First-principles data

crystal; symmetry; case; theory; remark; result
baddeleyite (ZrO₂); -; Nᵢ, net spin 1 μB at charge -2 and 0 μB at charge -3; DD-r2SCAN; "one charge is never the lowest (negative U); the carrier changes its orbital on the way; the host also self-traps holes; from an extrapolated curve; such barriers missed their lab check, and real ones can be far lower"; hole capture barrier E_b (classical, CCD, initial charge state q = -3) 0.49 eV
Mn4 cluster on Al(111); -; lowest flat-lying form; r2SCAN+rVV10; -; "shortest Mn-Mn bond length in the cluster 2.68 Å; shortest distance to a surface Al atom 2.62 Å; sum of the Hirshfeld spin moments of the cluster atoms 8.4 μB; cluster–substrate binding energy excluding the relaxation of the detached cluster (positive = bound) 7.15 eV"
O vacancy near the SiO₂/polar-Al₀.₂₅Ga₀.₇₅N interfaces; -; 5.9 Å into the amorphous SiO2 from interface 1, the metal face, (0001), of Al0.25Ga0.75N against SiO2, total charge 0, reaction: among the atoms of Si-Si + H2, a step that breaks H-H and forms Si-H and Si-H; r2SCAN+rVV10; "one path at one site in one model; a more direct path may be much lower; may include a change elsewhere in the stack; the reactants have a lower arrangement; not checked against measurements"; activation energy of the forward reaction 1.55 eV
In solute atom at the [001] symmetric tilt Σ5 (210) grain boundary in face-centred cubic Ir; -; substituting on the most open Ir site, one solute atom per 0.83 nm²; DFT (r2SCAN); this method missed its lab check; solute segregation energy, referenced to a substitutional site in bulk Ir (negative values favour segregation) -1.13 eV
reaction Ni(dmap)2* → Ni(CH3N(CH3)CH2C(CH3)O)(dmap)* + H* on Al/Ni-terminated NiAl(110) precovered with 1.8 dmap per nm²; -; 1.64 nm² cell, dmap: 1-dimethylamino-2-propoxide; harmonic transition-state theory on RPBE//rev-vdW-DF2; "the barrier may be too high, as the path starts above the reactants' lowest state; the layer rearranges into a higher form than its reference, and a lower one may exist; the search may have missed a lower arrangement of the layer; may be too fast, as any rise to the separated fragments isn't counted; the reactant is unbound in this method, so this means little"; "log10 k_fwd (s⁻¹) at 200 °C -9.3; log10 k_fwd (s⁻¹) at 300 °C -5.4; log10 k_fwd (s⁻¹) at 400 °C -2.6"
amorphous In-Ga-O with In:Ga = 1:5; -; "Ga atom (bonded to 4 O; 3.12 Å from the defect) at an O vacancy with one H 4.1 Å away (charge +1; as H on metal; the missing O was bonded to 3 Ga; the metals nearest to the vacant site are Ga at 2.2 Å, Ga at 2.6 Å, Ga at 2.9 Å, Ga at 3.1 Å and Ga at 3.1 Å)"; HSE06 on r2SCAN geometries; "such values missed their lab check; a learned potential made the glass"; ⁷¹Ga quadrupole coupling C_Q (eQV_zz/h) -17.7 MHz
ligand-exchange pathway from HfHCl₃ + AlH₃ to HfH₂Cl₂ + AlH₂Cl in the gas phase; -; -; ωB97M-V//ωB97X-D3(BJ); not checked against measurements; "molar reaction enthalpy Δ_rH at T = 298 K 44.9 kJ mol⁻¹; reaction free energy ΔG at 100 °C and 1 bar 37.7 kJ mol⁻¹; reaction free energy ΔG at 200 °C and 1 bar 35.3 kJ mol⁻¹; reaction free energy ΔG at 300 °C and 1 bar 32.8 kJ mol⁻¹; reaction free energy ΔG at 400 °C and 1 bar 30.3 kJ mol⁻¹"
gaseous Se(OH)(OtBu)⁻; -; doublet, anion of: (tert-butoxo)(hydroxo)selenium; ωB97X-D3(BJ); -; "q_Hirshfeld(Se) -0.12 e; sum of Hirshfeld atomic charges over the OH ligand -0.36 e; Hirshfeld charge on the tert-butoxide ligand -0.52 e; Hirshfeld spin population on the Se atom 0.69; spin population (Hirshfeld) of the hydroxido ligand 0.15; Hirshfeld spin population on the tert-butoxide ligand 0.17"
gaseous ZnCl(acac); -; name: (acetylacetonato)chlorozinc; binary-encounter-Bethe (BEB) theory on G0W0 levels//ωB97X-D3(BJ); not checked against measurements; "electron-impact ionization rate constant (Maxwellian EEDF, T_e = 2 eV) 4.2e-16 m³/s; electron-impact ionization rate constant (Maxwellian EEDF, T_e = 3 eV) 3.5e-15 m³/s; electron-impact ionization rate constant (Maxwellian EEDF, T_e = 5 eV) 2.4e-14 m³/s; electron-impact ionization rate constant (Maxwellian EEDF, T_e = 10 eV) 1.3e-13 m³/s"
amorphous mixed oxide of indium, gallium and zinc in the atomic proportions 3:1:1; -; "O atom (bonded to 2 In and 2 Ga; to 1 In and 2 Ga without the defect; 3.38 Å from the defect) at interstitial H (charge -1; as a hydroxyl; nearest metals Zn at 2.5 Å, In at 2.6 Å, In at 2.6 Å, Ga at 2.6 Å and In at 2.9 Å)"; DFT (r2SCAN); "such values missed their lab check; a learned potential made the glass; metals trap two of the electrons, and in HSE06 such forms are almost never as stable as charge +1; includes a lasting rearrangement of the glass; the sign means little, as η is near 1"; "¹⁷O NMR quadrupolar coupling parameter C_Q 4.05 MHz; quadrupolar asymmetry parameter η_Q 0.95"
H₃PO₄-induced splitting of Si(OSiH₃)F₂-OSiH₃ (SiO₂ model cluster) at its Si–O bond under aqueous conditions; -; 1 further explicit water, etchant at 1 mol/L, associative path; ωB97M-V/C-PCM//B3LYP-D4; "this method missed its lab check; the change with temperature is unreliable"; "per-bond log10 TST rate (rate in s⁻¹) for 1 M etchant at T = 80 °C 2.7; per-bond log10 TST rate (rate in s⁻¹) for 1 M etchant at T = 160 °C 2.7"
dissociative ionization of gaseous WCl₅(NiPr₂) by electron impact to give WCl₅, rearranged NiPr₂⁺ and 2 outgoing electrons; -; -; PBE0-D3(BJ)//ωB97X-D3(BJ); not checked against measurements; thermodynamic energy threshold E_thr at 0 K 6.48 eV
ZrHfO₄; Pc, #7; W_Hf, polar orthorhombic phase, Hf and Zr in alternate (001) planes, charge -1, spin 3/2, about C1 symmetry, nucleus: Hf with 7 O at 2.04 to 2.24 Å, 3.42 Å from the atom with the most spin; DD-PBE0 on HSE06 geometries; "hardly checked against measurements for such a metal; the isotropic part lacks core polarization"; "isotropic component of the ¹⁷⁷Hf hyperfine tensor 4.42 MHz; ¹⁷⁷Hf dipolar HFC A_dip (A∥ = A_iso + 2A_dip) 0.19 MHz"
B atom dissolved interstitially in amorphous W₆₄B₂₀N₁₆; -; relaxed from the largest voids, mean over sites; PBEsol on r2SCAN geometries; "the same calculation in r2SCAN missed its lab check; a learned potential made the glass; the glass settled further at some sites; single hops understate the barrier to diffusion"; "smallest single-jump activation barrier 1.27 eV; E_sol at the TS of the minimum-barrier hop (vs. bulk B) 0.87 eV"
α-cristobalite SiO2(101) with 4.9 single silanols per nm²; -; "loss peak (mostly the antisymmetric C-H stretch of CH3 bonded to Si) in the infrared difference spectrum (after less before, reacting groups only, field normal to the surface, 20 cm-1 line width) of the step O-SiMe3* + Si2Cl6 → O-Si(SiCl3)Cl2* + SiMe3Cl (earlier: SiMe3(NMe2) binds at O-H and loses NMe2 as HNMe2; SiCl3 = trichlorosilyl), 1.6 nm² cell"; r2SCAN+rVV10; "such values missed their lab check in r2SCAN+rVV10; the product may have lower forms"; harmonic vibrational frequency 3097 cm^-1
individual P atom on a defect-free, free-standing trigonal prismatic (1H) WS₂ monolayer; -; where it lands; r2SCAN+rVV10; within the noise; guest harmonic frequency ω (mode 3 in descending order, sheet held stationary) 79 cm^-1
Zn substituting for one Si atom at a depth of 0.5 Å in Si/Ti-terminated C54-TiSi₂(131); -; axes a < b < c; rev-vdW-DF2; -; "height of the zinc atom over the uppermost atoms of the pristine surface -0.38 Å; distance of Zn from the ideal lattice position 0.21 Å; nearest Zn–Si separation 2.52 Å; nearest Zn–Ti separation 2.68 Å; Bader charge of the zinc atom -0.10 e; largest atomic displacement in the host lattice 0.17 Å"
tetragonal Al₂Cu; I4/mcm, #140; randomly distributed Sb_Al substitutional defects, 11.9 per 100 lattice sites, or 18% of the Al sites; LDA on PBEsol geometries; not fully relaxed; electronic density of states at the Fermi energy, N(E_F) 0.28 states/(eV atom)
unsupported 9-cation-layer slab model of the (10-10) surface of α-Ga₂O₃ (corundum, R-3c); -; indexed on a 5.0 × 5.0 × 13.4 Å cell, bare; r2SCAN+rVV10; this method missed its lab check; "interlayer relaxation between cation layers 1 and 2 relative to the bulk (numbered from the surface, averaged over both faces) -21.8 %; interlayer relaxation between cation layers 2 and 3 relative to the bulk (numbered from the surface, averaged over both faces) 13.4 %; interlayer relaxation between cation layers 3 and 4 relative to the bulk (numbered from the surface, averaged over both faces) -4.5 %; interlayer relaxation between cation layers 4 and 5 relative to the bulk (numbered from the surface, averaged over both faces) 1.2 %"
the aqueous cleavage of the Ga-O bond of Ga(OH)F(H2O)-OGa(OH)2(H2O) (a cluster model of Ga2O3) by HF with H3O⁺; -; 3 further explicit waters, etchant at 1 mol/L, its parts already together, a path on which the metal first binds the new group; LC-ωPBE-D3(BJ)/SMD//B3LYP-D4; "this method missed its lab check; the change with temperature is unreliable; the metal has fewer neighbors than in many solids, so may react far more easily than its film; the metal may hold too few waters; ωB97M-V's barriers on metals are below measured ones; forms with a further bridge, which can be much lower, were left out"; log10 k (Eyring, per bond, k in s⁻¹, 80 °C, 1 M preassociated etchant) 8.1
zinc blende GaP; -; Pd_Ga, in its lowest form at each charge; hybrid DFT (HSE06); "the spin is unsure; not checked against measurements"; "E_f(strained) − E_f(unstrained) for q = -1 at E_F = E_VBM, hydrostatic ΔV/V_0 = -1.5% -11 meV; E_f(strained) − E_f(unstrained) for q = -1 at E_F = E_VBM, hydrostatic ΔV/V_0 = +1.5% 9 meV; formation energy shift for q = -1 at E_F = E_V under -2% in-plane biaxial strain on (001), energetically preferred orientation -212 meV; formation energy shift for q = -1 at E_F = E_V under +2% in-plane biaxial strain on (001), energetically preferred orientation -207 meV; formation enthalpy change of the defect in charge state -1 with uniaxial loading along [110] to -1% strain, preferred orientation, Fermi energy at the valence-band edge -87 meV; formation enthalpy change of the defect in charge state -1 with uniaxial loading along [110] to +1% strain, preferred orientation, Fermi energy at the valence-band edge -91 meV"
amorphous mixed oxide of indium, gallium and zinc in the atomic proportions 3:1:2; -; "Zn atom (bonded to 4 O; 2.74 Å from the defect) at interstitial H (charge +1; as a hydroxyl; nearest metals Zn at 2.4 Å, In at 2.5 Å, Zn at 2.7 Å, In at 2.8 Å and Ga at 2.8 Å)"; HSE06 on r2SCAN geometries; "such values missed their lab check; a learned potential made the glass"; ⁶⁷Zn C_Q 33.1 MHz
α-Al₂O₃(0001), hydroxylated, 15.3 bridging OH groups/nm²; -; "reaction O-H* + O-AlCl2* → (O)2AlCl* + HCl (later ligand exchange; following O-H* + AlCl3 → O-AlCl2* + HCl; the grafted Al is bonded to one O and two OH of the surface), 1.37 nm² cell"; transition-state theory on HSE06-D3(BJ)//r2SCAN+rVV10; "r2SCAN+rVV10 missed its lab check on barriers; the products lie above the transition state"; "log10 of the rate coefficient for crossing the barrier, in s⁻¹, at 100 °C 6.5; log10 of the rate coefficient for crossing the barrier, in s⁻¹, at 200 °C 7.8; log10 of the rate coefficient for crossing the barrier, in s⁻¹, at 300 °C 8.6; log10 of the rate coefficient for crossing the barrier, in s⁻¹, at 400 °C 9.2"
the gas-phase protolysis WOF4 + CH3CH(CH3)OH → WO(CH3CH(CH3)O)F3 + HF; -; -; transition-state theory with Eckart tunneling on PBE0-D3(BJ)//ωB97X-D3(BJ); "the same calculation in ωB97M-V missed its lab check on rates; overstated, as the saddle lies below the reactants"; "log10 of the high-pressure-limit rate constant (cm³ molecule⁻¹ s⁻¹) at 100 °C -14.2; log10 of the high-pressure-limit rate constant (cm³ molecule⁻¹ s⁻¹) at 200 °C -14.4; log10 of the high-pressure-limit rate constant (cm³ molecule⁻¹ s⁻¹) at 300 °C -14.5; log10 of the high-pressure-limit rate constant (cm³ molecule⁻¹ s⁻¹) at 400 °C -14.6"